Simulation summary

* AlCdSSb (R3m, rhombohedral): PET-OMat-S (machine-learned potential) energy of formation -0.44 eV/atom